When the aqueous cleavage of the Si-O bond of Si(CH3)-O at a corner of the cage Si4O6, whose other corners bear H (a cluster model of a low-k organosilicate) by H3PO4 (3 further explicit waters, etchant at 1 mol/L, associative path) is calculated with LC-ωPBE-D3(BJ)/SMD//B3LYP-D4 (remark: this method missed its lab check; the change with temperature is unreliable), the log10 of the Eyring rate per bond in s⁻¹ (80 °C, 1 mol/L of etchant) is 1.4 and the log10 of the Eyring rate per bond in s⁻¹ (160 °C, 1 mol/L of etchant) is 1.5.

When chlorine substituting for oxygen in amorphous indium gallium oxide with In:Ga = 1:2 (at an O site originally bonded to Ga at 1.84 Å, Ga at 1.88 Å, In at 2.17 Å, Fermi level at the conduction band minimum, against ½Cl2 and ½O2) is calculated with HSE06 (relaxed in HSE06) (remark: a learned potential made the glass; not checked against measurements; one site in one model; includes a lasting rearrangement of the glass), the formation energy (charge -1) is 3.46 eV.